Formula & System & Theory & Remark & Core-level C 1s binding-energy shift (relative to C bonded to 3 H and C in gaseous AlEt3) [eV] \\
\hline
fluorinated monoclinic HfO2(-111), with 18.3 F per nm² & C atom (bonded to 3 H and C; C-C 1.52 Å) of intact adsorbed AlEt3, coverage 0.76 per nm² & HSE06 ΔSCF on r²SCAN+rVV10 geometries & not checked against measurements; the surface is metastable, as it has a lower form; partly dissociated, with a bond stretched by over 18%; a bond of the surface opens & 0.37 \\